Calculated properties

At the transition-state theory on HSE06-D3(BJ)//r2SCAN+rVV10 with a CCSD(T) cluster correction level, the reaction O-H* + O-Ge(OH)3* → (O)2Ge(OH)2* + H2O (condensation; following O-H* + GeCl4 → O-GeCl3* + HCl and then O-GeCl3* + H2O → O-GeCl2(OH)* + HCl and then O-GeCl2(OH)* + H2O → O-GeCl(OH)2* + HCl and then O-GeCl(OH)2* + H2O → O-Ge(OH)3* + HCl; the grafted Ge is bonded to one O of the surface) on amorphous SiO2 with 4.1 OH per nm² (1.45 nm² cell) (remark: not checked against measurements; one patch of a glass that a learned potential made) shows a log₁₀(k/s⁻¹) for barrier crossing at 100 °C of 2.3, a log₁₀(k/s⁻¹) for barrier crossing at 200 °C of 4.3, a log₁₀(k/s⁻¹) for barrier crossing at 300 °C of 5.6 and a log₁₀(k/s⁻¹) for barrier crossing at 400 °C of 6.5.